Computed values

amorphous InGaZnO_x (In/Ga/Zn molar ratio 2/1/1), In atom (bonded to 5 O at 2.02 to 2.27 Å), defect-free, melt-quenched sample 4 by r2SCAN with semicore states (remark: such values missed their lab check, which had only other elements; a learned potential made the glass) => C_Q(¹¹⁵In) -203 MHz
the gas-phase dissociative ionization e⁻ + SiCl2(NHtBu) → SiCl2⁺ + NHtBu + 2 e⁻ by B2GP-PLYP-D3(BJ)//ωB97X-D3(BJ) (remark: not checked against measurements) => thermochemical threshold E_th(0 K) 12.12 eV
isolated slab with 8 metal-atom layers built from bulk P21/c HfO2 in the (-101) orientation, 35 Å² surface cell, 1 HCl added to each of the top and bottom faces by r2SCAN+rVV10 (remark: not checked against measurements; sensitive to the arrangement of H; the k-mesh can miss a band edge) => mean IE of the two faces 8.03 eV, average electron affinity (EA) of the top and bottom surfaces 3.46 eV, calculated energy gap (counting any surface states) 4.6 eV
zinc-blende AlAs in F-43m, H on As's site, neutral, H relaxed off the site, like an interstitial beside a vacancy, 1e20 defects/cm³ by r2SCAN + T-matrix and Boltzmann transport (remark: this method missed its lab check) => mean phonon scattering rate at 0.5 THz due solely to defect-induced IFC changes 0.075 ns⁻¹, mean phonon scattering rate at 1 THz due solely to defect-induced IFC changes 1.9 ns⁻¹, mean phonon scattering rate at 1.5 THz due solely to defect-induced IFC changes 39 ns⁻¹, mean phonon scattering rate at 2 THz due solely to defect-induced IFC changes 160 ns⁻¹, mean phonon scattering rate at 3 THz due solely to defect-induced IFC changes 73 ns⁻¹, mean phonon scattering rate at 4 THz due solely to defect-induced IFC changes 89 ns⁻¹
quartz (SiO2) in P3221, Se substituting for O (Se_O), spin-polarized, total moment 1 μB at charge state -1 and 0 μB at charge state -2, not the lowest-energy structure but a metastable one at charge state -2 by DD-r2SCAN (remark: one charge is never the lowest (negative U); it has rearranged away from the named sites; one vibration describes it poorly; such barriers missed their lab check, and real ones can be far lower) => classical e⁻ capture barrier (CCD curve crossing, q_initial = -1) 0.35 eV, Marcus activation energy for electron capture by the defect in charge state -1 0.23 eV
O interstitial in amorphous In-Ga-Zn-O (In:Ga:Zn = 1:3:6), at a site where it rests at charge 0 as a peroxide ion, with O bonded to Ga at 2.25 Å, In at 2.27 Å, and O bonded to Ga at 1.92 Å, Zn at 2.03 Å, Zn at 2.27 Å by hybrid DFT (HSE06) (remark: a learned potential made the glass; not checked against measurements, and a related check on crystals missed; a single hole may be bound too weakly; one site in one model) => effective correlation energy U_eff -0.59 eV
OH-terminated amorphous Ta2O5 (4.7 OH nm⁻²), reaction BuPO3H2 → O2P(OH)Bu* + H* (by O-H scission; BuPO3H2 = butylphosphonic acid), simulation cell cross-section 1.27 nm² by rev-vdW-DF2//r2SCAN+rVV10 (remark: not checked against measurements; one patch of a glass that a learned potential made; the slab has a lower form) => energy of the adsorbed products relative to the separated reactants -1.76 eV
NH3 on clean Pd(111), intact molecule, surface coverage 0.95 nm^-2 by r2SCAN+rVV10 => surface deformation energy 0.02 eV, molecular deformation energy on adsorption 0.01 eV, interaction energy between the distorted adsorbate and distorted surface -1.13 eV, nonlocal dispersion component of E_ads -0.18 eV, change in zero-point vibrational energy on adsorption 0.10 eV, highest harmonic wavenumber of the adsorbate 3564 cm^-1
pair of neutral B atoms in vacuum, CM-frame energies, classical scattering off the repulsive wall of the lowest electronic state found by scalar-relativistic LDA (remark: not checked against measurements) => momentum-transport cross section for collisions at 100 eV 0.935 Å², momentum-transport cross section for collisions at 300 eV 0.397 Å², momentum-transport cross section for collisions at 1000 eV 0.135 Å², momentum-transport cross section for collisions at 3000 eV 0.0383 Å²
zinc-blende SiGe, Co_i diffusion, an ordered alloy, path: the lowest for long-range travel, charge +1 by DFT (r2SCAN) (remark: a rival form or path lies close; not checked against measurements) => E_m(ΔV/V_0 = -1.5%, hydrostatic strain) 0.747 eV, E_m(ΔV/V_0 = +1.5%, hydrostatic strain) 0.683 eV, migration energy at -2% biaxial strain in the (001) plane for the most favorable orientation 0.748 eV, migration energy at +2% biaxial strain in the (001) plane for the most favorable orientation 0.642 eV, activation energy for migration in the most favorable orientation, uniaxially stressed along [110] to -1% strain 0.719 eV, activation energy for migration in the most favorable orientation, uniaxially stressed along [110] to +1% strain 0.685 eV
In3Lu5 in P63/mcm, r2SCAN-optimized geometry by HSE06 + Boltzmann transport with a constant relaxation time (remark: the same calculation in r2SCAN missed its lab check on Hall coefficients for a constant mean free path; a lower, magnetic state may exist; a component's sign depends on the scattering that is assumed) => normal Hall coefficient at 295 K (low field along a, negative for n-type conduction) -2.75 ×10⁻¹⁰ m³/C, R_H (ordinary, B → 0, B ∥ c, T = 295 K, negative if electron-like) 0.625 ×10⁻¹⁰ m³/C, ordinary Hall coefficient R_0 in the weak-field limit at 295 K, averaged over directions (negative for electron-like carriers) -1.63 ×10⁻¹⁰ m³/C
an isolated pair of neutral Ti and Te atoms, lowest electronic state found, the interaction energy over the bare nuclei's repulsion by scalar-relativistic r2SCAN (remark: not checked against measurements; r2SCAN's free Ti atom has a configuration that isn't the lowest in CCSD(T)) => screening function at r = 1.6 Å 0.00135, screening function at r = 1.8 Å 0.000402, screening function at r = 2 Å -0.000137, screening function at r = 2.2 Å -0.000418
AlHF adsorbed on Al/Rh-terminated RhAl(110) by RPBE//rev-vdW-DF2 (remark: the same calculation in rev-vdW-DF2 missed its lab check; a bond is so stretched that an adsorbate may be little more than its pieces) => formation energy relative to Al(s) and HF(g) -2.78 eV
amorphous InGaZnO4 cooled from the melt at 270 K/ps, O atom (bonded to 2 In and 2 Zn at 1.97 to 2.19 Å), defect-free, melt-quenched sample 2 by HSE06 on r2SCAN geometries (remark: such values missed their lab check; a learned potential made the glass) => oxygen-17 quadrupolar coupling C_Q -2.50 MHz
anatase (TiO2), Ru substituting for Ti (Ru_Ti) by hybrid DFT (HSE06) (remark: less sure for a partly filled d or f shell; the host's gap is unsure) => (+4/+3) defect level above the top of the valence band 0.43 eV, (+4/+3) defect level below the bottom of the conduction band 3.26 eV, (+1/0) defect level above the top of the valence band 2.29 eV, donor ionization energy (+1/0) 1.40 eV, acceptor ionization energy (0/-1) 3.05 eV, (0/-1) defect level below the bottom of the conduction band 0.63 eV
amorphous silicon oxycarbide with 9% C and no H (modelled as Si42C10O64), reaction Si-C + NH3 → Si-NH2 + H-C of one molecule with one Si-C bond, at one 1.96 Å bond picked for a low product, with the attacked Si bonded to 3 O and 1 C, and the leaving C to 4 Si at angles of 105°, 106° and 127° to the bond by r2SCAN+rVV10 (remark: barely checked against measurements; the glass is a bond-switching model; probably about 0.2 eV too low, to judge by coupled cluster on molecules; the highest of 3 saddles; a higher saddle may lie on the way) => TS energy (relative to the isolated molecule and bare glass) 1.62 eV
an O vacancy near the interface of SiO2 on the polar faces of Al0.25Ga0.75N, 1.0 Å into the amorphous SiO2 from interface 1, the metal face, (0001), of Al0.25Ga0.75N against SiO2, total charge +1, reaction: H in the O vacancy → the vacancy + H on a nearby anion by DFT (r2SCAN) (remark: one path at one site in one model; only H's modes are counted; not checked against measurements) => zero-point energy contribution to the forward reaction barrier for hydrogen (¹H) -0.073 eV, ΔZPE of the forward barrier for D -0.052 eV, zero-point shift of the backward barrier, protium -0.144 eV, zero-point contribution to the barrier of the back reaction with deuterium -0.102 eV, ZPE(final state) − ZPE(initial state), H isotope 0.071 eV, ZPE(final state) − ZPE(initial state), D isotope 0.050 eV
Bi4Pt3La3 in I-43d, r2SCAN-optimized geometry by r2SCAN + Boltzmann transport with a constant mean free path (remark: this method missed its lab check; without dispersion, so weakly bound layers or chains may lie too far apart) => apparent carrier conc. n_Hall at 295 K (from magnitude of avg. R_H) 0.989 ×10²² cm⁻³, Hall mobility at 295 K divided by the mean free path in nm 1.62 cm²/(V s)
gas-phase reaction Mn(dmp)2 → Mn(dmp) + dmp, dmp: 3-dimethylaminopropyl by a collision-limit estimate on PBE0-D3(BJ) (remark: not checked against measurements) => upper bound on log10(k∞/s⁻¹) at 200 °C -11.3, upper bound on log10(k∞/s⁻¹) at 300 °C -5.5, upper bound on log10(k∞/s⁻¹) at 400 °C -1.5
tetragonal P4mm PbTiO3(001) ferroelectric capacitor with Pd(001) electrodes under short-circuit boundary conditions, 17 cation planes thick, ending in PbO, fcc Pd strained to fit the film, abrupt single-domain model by r2SCAN+rVV10 (remark: the same calculation in HSE06 missed its lab check) => electron barrier height for polarization directed away from the interface 1.46 eV, E_C − E_F at the interface that the polarisation points towards 0.67 eV, depth of the valence-band maximum below the electrode Fermi level (P away from the interface) 0.56 eV, p-type SBH (polarization into the interface) 1.34 eV
amorphous InGaZnO_x (In/Ga/Zn molar ratio 1/1/2), Zn atom (bonded to 4 O; 2.34 Å from the defect) at interstitial H (charge -1; as a hydroxyl; nearest metals Zn at 2.3 Å, Zn at 2.3 Å, Ga at 2.5 Å, Ga at 2.8 Å and In at 3.0 Å) by DFT (r2SCAN) (remark: not checked against measurements; a learned potential made the glass; metals trap two of the electrons, and in HSE06 such forms are almost never as stable as charge +1; without the cell's charged background, about 0.2 eV higher per unit of positive charge; with the core hole its sign may differ) => initial-state zinc 1s core-electron binding energy minus its mean value in the film without defects 0.43 eV, change in the atom's initial-state Zn 1s binding energy on introducing the defect 0.52 eV
AlLu in Pbcm, r2SCAN-relaxed structure, c < a < b by r2SCAN+SOC => Fermi velocity averaged over the Fermi surface 2.94 ×10⁵ m/s
3C polytype of SiC (F-43m) in which tellurium substitutes for 1.56% of the carbon atoms (7.6×10²⁰ dopants per cm³), periodic neutral impurities, r2SCAN lattice of the undoped host, spin-orbit coupling neglected by TASK on r2SCAN geometries (remark: not checked against measurements) => shift with doping of the lowest-lying state of the split conduction band minimum (CBM) -0.555 eV, CB-edge spectral weight in the lowest split level 31 %, change in energy on doping of the second-lowest level arising from the conduction band edge splitting 0.008 eV, CB-edge spectral weight in the 2nd-lowest split level 66 %
Al(CH3CH(CH2)CH3)3I on Al-terminated Al3Ta(110) by optB88-vdW//rev-vdW-DF2 (remark: the same calculation in rev-vdW-DF2 missed its lab check) => formation energy relative to Al(s), CH4(g), HI(g) and H2(g) 4.41 eV